First-principles data

Q: What does HSE06+D3 give for orthorhombic Cl6 N1 S2 Sb1 (Immm) (at p = 2 GPa)?
A: The calculated smallest valence-to-conduction band gap at the same k-point is 2.655 eV.

Q: What does GAM give for orthorhombic Al1 V2 (Cmcm) ((010) plane strained biaxially by +1%)?
A: The V/N is 14.0 Å³ per atom.

Q: What does GGA-PBEsol give for triclinic As2 Cl3 F5 Rb2 (P1) (remark: doubtful)?
A: The length of lattice vector c is 8.210 Å and the avg. NN distance (F) is 1.788 Å.

Q: What does GGA-PBEsol give for Ac2YTl3Te6 (C2/m) (-1% biaxial strain in the (010) plane)?
A: The V/N is 36.1 Å³ per atom.